First-principles data

Si-H oxidation step for SiGe in aqueous PAA (peracetic acid) modeled with the SiH(GeH3)(OH)-H cluster, stepwise oxidation mechanism, 3 additional explicit waters, etchant concentration 1 mol/L by LC-ωPBE-D3(BJ)/SMD//B3LYP-D4 (remark: this method missed its lab check; in ωB97M-V/SMD it lies below a neighboring minimum, so is no barrier from that side) => ΔG_TS1 vs. isolated reactants (Si–O bond making plus 2 H transfers, T = 25 °C) 64.3 kJ/mol, Gibbs free energy of TS2 (2 H transfers) relative to the separated reactants at 25 °C 64.1 kJ/mol
reaction of SiF3–NHCH3 (model compound for SiCN) with HF and the H3O⁺ ion that cleaves the Si–N linkage in water, associative mechanism, 3 additional explicit waters, preformed etchant complex at 1 mol/L by PBE0-D3(BJ)/SMD//B3LYP-D4 (remark: this method missed its lab check; no saddle was found, so a constrained structure stands in for it; in ωB97M-V/SMD it lies below a neighboring minimum, so is no barrier from that side) => Gibbs free energy change at 25 °C from the separated reactants to transition state 1 (Si-O bond-forming step) 34.6 kJ/mol
Ge(SiH3)(OH)F-SiH3 + HO2⁻ reaction in aqueous solution (Ge–Si bond oxidation, SiGe cluster model), stepwise oxidation mechanism, 3 additional explicit waters, etchant concentration 1 mol/L by ωB97M-V/SMD//B3LYP-D4 (remark: this method missed its lab check; no saddle was found, so a constrained structure stands in for it) => Gibbs free energy change at 25 °C from the separated reactants to transition state 1 (Si-O bond-forming step) 16.1 kJ/mol, Gibbs free energy change ΔG on going from the separated reactants to the second TS (Ge–Si scission) at 25 °C -13.1 kJ/mol
hydrolytic cleavage of the silicon–oxygen bond of the SiGe model compound SiH2(GeH3)-OH by H3O⁺ in aqueous acid, plus 3 explicit H2O, etchant conc. 1 M, proceeding associatively by ωB97M-V/SMD//B3LYP-D4 (remark: this method missed its lab check; in ωB97M-V/SMD it lies below a neighboring minimum, so is no barrier from that side; probably too high, as the hydronium must stay beside the bond) => ΔG_TS1 referenced to the separate reactants (Si–O bond making and H transfer, T = 25 °C) 43.7 kJ/mol, ΔG(TS2, Si–O cleavage + H transfer) vs. separated reactants at 25 °C 45.9 kJ/mol
the aqueous cleavage of the W-O bond of WO2(OH)-OWO2OH (a cluster model of WO3) by NH3, 3 further explicit waters, etchant at 1 mol/L, a path on which the metal first binds the new group by PBE0-D3(BJ)/SMD//B3LYP-D4 (remark: this method missed its lab check; includes the metal's uptake of water; the metal may hold too few waters; forms with a further bridge, which can be much lower, were left out) => Gibbs free energy change at 25 °C from the separated reactants to transition state 1 (W-N bond-forming step) -4.6 kJ/mol, relative Gibbs energy ΔG of the intermediate (bond uncleaved, incoming non-water group bound to the metal, 25 °C, separated reactants as zero) -42.3 kJ/mol, Gibbs free energy change ΔG on going from the separated reactants to the second TS (W–O scission) at 25 °C -7.5 kJ/mol, ΔG of the product complex vs. separated reactants (25 °C) -22.5 kJ/mol
the aqueous cleavage of the Si-Br bond of Si(SiH3)3-Br (a cluster model of silicon after a halogen's etch) by F⁻, 1 further explicit water, etchant at 1 mol/L, associative path by DLPNO-CCSD(T)/CBS//B3LYP-D4 plus ωB97M-V/SMD solvation (remark: this method missed its lab check; no saddle was found, so a constrained structure stands in for it; in ωB97M-V/SMD it lies below a neighboring minimum, so is no barrier from that side; with so few waters the separated reactants lie too high, so the etchant seems too reactive) => Gibbs free energy change at 25 °C from the separated reactants to transition state 1 (Si-F bond-forming step) 23.0 kJ/mol
Ge–Si bond cleavage in GeH3-SiH3 (a cluster model of SiGe) by NH2O⁻ in aqueous solution, 3 additional explicit water molecules, 1 M etchant, direct pathway without adduct formation by LC-ωPBE-D3(BJ)/SMD//B3LYP-D4 (remark: this method missed its lab check; no saddle was found, so a constrained structure stands in for it) => ΔG‡ of the first step (concerted Ge–O formation and Ge–Si cleavage) measured from the separated reactants at 25 °C 118.2 kJ/mol
Si–O bond cleavage in Si(OSiH3)2F-OSiH3 (a cluster model of SiO2) by OH⁻ in aqueous solution, plus 3 explicit H2O, etchant conc. 1 M, proceeding associatively by PBE0-D3(BJ)/SMD//B3LYP-D4 (remark: this method missed its lab check; no saddle was found, so a constrained structure stands in for it) => Gibbs free energy change at 25 °C from the separated reactants to transition state 1 (Si-O bond-forming step) 44.5 kJ/mol
the aqueous cleavage of the Si-Br bond of Si(SiH3)3-Br (a cluster model of silicon after a halogen's etch) by HF, 6 further explicit waters, etchant at 1 mol/L, associative path by ωB97M-V/SMD//B3LYP-D4 (remark: this method missed its lab check; no saddle was found, so a constrained structure stands in for it) => Gibbs free energy change at 25 °C from the separated reactants to transition state 1 (Si-F bond-forming step) 33.8 kJ/mol
aqueous-phase rupture of the Si-H bond of the Si model Si(SiH3)F2-H by OH⁻ accompanied by N(CH3)4⁺, associative mechanism, 3 additional explicit waters, preformed etchant complex at 1 mol/L by ωB97M-V/SMD//B3LYP-D4 (remark: this method missed its lab check; no saddle was found, so a constrained structure stands in for it) => ΔG_TS1 referenced to the separate reactants (Si–O bond making and H transfer, T = 25 °C) 28.7 kJ/mol
the aqueous cleavage of the Si-Si bond of SiH(OSiH3)(SiH3)-SiH3 (a cluster model of silicon's native oxide) by HF2⁻, 3 further explicit waters, etchant at 1 mol/L, associative path by LC-ωPBE-D3(BJ)/SMD//B3LYP-D4 (remark: this method missed its lab check; no saddle was found, so a constrained structure stands in for it; in ωB97M-V/SMD it lies below a neighboring minimum, so is no barrier from that side) => Gibbs free energy change at 25 °C from the separated reactants to transition state 1 (Si-F bond-forming step) 39.6 kJ/mol
cleavage by HF with H3PO4 of the Si–N bond of Si(OSiH3)(NH2)2–NHSiH3, a silicon oxynitride cluster, in aqueous medium, associative mechanism, 3 additional explicit waters, preformed etchant complex at 1 mol/L by PBE0-D3(BJ)/SMD//B3LYP-D4 (remark: this method missed its lab check) => Gibbs free energy change at 25 °C from the separated reactants to transition state 1 (Si-F bond-forming step) 1.1 kJ/mol, G(first intermediate, adduct) − G(separated reactants) at 25 °C -50.6 kJ/mol, free energy of intermediate 2 (an adduct) with respect to the isolated reactants at 25 °C -72.3 kJ/mol, G(TS3, Si-O forming) − G(separated reactants) at 25 °C -33.5 kJ/mol, Gibbs free energy change for forming the third intermediate (adduct) from the isolated reactants at 25 °C -65.1 kJ/mol, free energy of TS4 (2 hydrogen transfers) relative to the isolated reactants at 25 °C -58.8 kJ/mol
hydrolytic cleavage of the silicon–oxygen bond of the SiO2 model compound Si(OSiH3)F2-OSiH3 by H3O⁺ in aqueous acid, no additional explicit waters, 1 M etchant, associative pathway by PBE0-D3(BJ)/SMD//B3LYP-D4 (remark: this method missed its lab check; with so few waters the separated reactants lie too high, so the etchant seems too reactive) => ΔG_TS1 referenced to the separate reactants (Si–O bond making and H transfer, T = 25 °C) 105.1 kJ/mol, ΔG(INT) vs. separated reactants (adduct, 25 °C) 70.5 kJ/mol, ΔG(TS2, Si–O cleavage + H transfer) vs. separated reactants at 25 °C 99.8 kJ/mol, ΔG of the product complex vs. separated reactants (25 °C) 44.4 kJ/mol
aqueous cleavage of the Si-Si bond of SiF3-SiH2BH3⁻ (a cluster model of boron-doped silicon) by F⁻, plus 3 explicit H2O, etchant conc. 1 M, proceeding associatively by LC-ωPBE-D3(BJ)/SMD//B3LYP-D4 (remark: this method missed its lab check; no saddle was found, so a constrained structure stands in for it; in ωB97M-V/SMD it lies below a neighboring minimum, so is no barrier from that side; continuum solvation is poor at so high a charge) => Gibbs free energy change at 25 °C from the separated reactants to transition state 1 (Si-F bond-forming step) 42.3 kJ/mol
Si-H scission by F⁻ (aq., SiH(SiH3)F-H cluster for Si), plus 3 explicit H2O, etchant conc. 1 M, proceeding associatively by ωB97M-V/C-PCM//B3LYP-D4 (remark: this method missed its lab check; no saddle was found, so a constrained structure stands in for it) => Gibbs free energy change at 25 °C from the separated reactants to transition state 1 (Si-F bond-forming step) 35.2 kJ/mol
aqueous cleavage of the Si-As bond of SiF3-AsH2 (a cluster model of arsenic-doped silicon) by HF, plus 3 explicit H2O, etchant conc. 1 M, proceeding associatively by ωB97M-V/C-PCM//B3LYP-D4 (remark: this method missed its lab check; in ωB97M-V/SMD it lies below a neighboring minimum, so is no barrier from that side) => ΔG_TS1 referenced to the separate reactants (Si–F bond making and H transfer, T = 25 °C) 38.6 kJ/mol
neutral hydrolysis in water of the Si–C linkage in Si(OH)3–CH2F (cluster model of a low-k film as made or after plasma exposure), 3 additional explicit water molecules, pure water, associative mechanism by ωB97M-V/SMD//B3LYP-D4 (remark: this method missed its lab check; in ωB97M-V/SMD it lies below a neighboring minimum, so is no barrier from that side) => ΔG_TS1 vs. isolated reactants (Si–O bond making plus 2 H transfers, T = 25 °C) 82.7 kJ/mol
Si-H bond cleavage in Si(OSiH3)(SiH3)2-H (cluster model of Si native oxide) by aqueous HF2⁻, plus 3 explicit H2O, etchant conc. 1 M, proceeding associatively by LC-ωPBE-D3(BJ)/SMD//B3LYP-D4 (remark: this method missed its lab check; no saddle was found, so a constrained structure stands in for it) => Gibbs free energy change at 25 °C from the separated reactants to transition state 1 (Si-F bond-forming step) 34.8 kJ/mol
the aqueous cleavage of the Si-O bond of Si(OSiH3)F2-OSiH3 (a cluster model of SiO2) by F⁻, 2 further explicit waters, etchant at 1 mol/L, associative path by r2SCAN-D4/SMD//B3LYP-D4 (remark: this method missed its lab check; no saddle was found, so a constrained structure stands in for it; in ωB97M-V/SMD it lies below a neighboring minimum, so is no barrier from that side) => Gibbs free energy change at 25 °C from the separated reactants to transition state 1 (Si-F bond-forming step) 26.3 kJ/mol
aqueous cleavage of the Si-O bond of Si(OH)3-OSi(CH3)3 (a cluster model of a silylated oxide or low-k film) by H3PO4, plus 3 explicit H2O, etchant conc. 1 M, proceeding associatively by r2SCAN-D4/SMD//B3LYP-D4 (remark: this method missed its lab check; in ωB97M-V/SMD it lies below a neighboring minimum, so is no barrier from that side) => Gibbs free energy change at 25 °C from the separated reactants to transition state 1 (Si-O bond-forming step) 59.1 kJ/mol, Gibbs free energy of the fifth transition state (Si–O bond cleavage) relative to the separated reactants at 25 °C 67.0 kJ/mol
Si-H bond oxidation by H2O2 in aqueous solution (Si cluster model SiH(SiH3)2-H), stepwise oxidation mechanism, 4 additional explicit waters, etchant concentration 1 mol/L by r2SCAN-D4/SMD//B3LYP-D4 (remark: this method missed its lab check; in ωB97M-V/SMD it lies below a neighboring minimum, so is no barrier from that side) => ΔG_TS1 vs. isolated reactants (Si–O bond making plus 2 H transfers, T = 25 °C) 82.1 kJ/mol
H3PO4-mediated Zr–O bond scission in the ZrO2 model cluster ZrF3-OZr(OH)3 in water, 3 additional explicit H₂O, etchant at 1 mol L⁻¹, path starting with binding of the new group at the metal center by ωB97M-V/C-PCM//B3LYP-D4 (remark: this method missed its lab check; includes the metal's uptake of water; the metal may hold too few waters; forms with a further bridge, which can be much lower, were left out) => Gibbs free energy change at 25 °C from the separated reactants to transition state 1 (Zr-O bond-forming step) -119.2 kJ/mol, ΔG of TS2 vs. separated reactants (H transfer, 25 °C) -149.5 kJ/mol, G(TS3, Zr-O forming) − G(separated reactants) at 25 °C -135.7 kJ/mol
aqueous reaction of water with the SiGe model cluster GeH2(SiH3)-SiH3 that breaks the Ge–Si bond, direct pathway with no adduct intermediate, in pure water, 4 extra water molecules treated explicitly by PBE0-D3(BJ)/SMD//B3LYP-D4 (remark: this method missed its lab check; a structure keeps a stray imaginary mode) => Gibbs energy of the first transition state relative to the separated reactants (2 Ge-O bonds form and Ge-Si breaks, 25 °C) 198.0 kJ/mol
HCl-mediated In–As bond scission in the InAs model cluster In(OH)2(H2O)-AsH2 in water, pathway with the new ligand coordinating to the metal first, 3 additional explicit waters, preformed etchant complex at 1 mol/L by ωB97M-V/SMD//B3LYP-D4 (remark: this method missed its lab check; includes the metal's uptake of water; the metal may hold too few waters) => ΔG‡ of the first step (concerted In–Cl formation and In–O cleavage) measured from the separated reactants at 25 °C -44.5 kJ/mol, ΔG of the product complex vs. separated reactants (25 °C) -30.4 kJ/mol